formula	space group	theory	remark	result
cubic Cu6LuO8	Fm-3m, #225	optB86b-vdW	doubtful: it includes the strain energy of another functional's geometry	formation energy per atom -1.22 eV atom⁻¹
rhombohedral NbO12Y6	R-3, #148	MACE-MPA-0 (machine-learned potential)	-	mean atomic volume 14.0 A^3/atom
trigonal Na2P2Th	P-3m1, #164	HSE	-	formation energy per atom -0.99 eV atom⁻¹
tetragonal AlTi5W4	P4/mmm, #123	optB86b-vdW	-	calculated band-gap energy 0.00 eV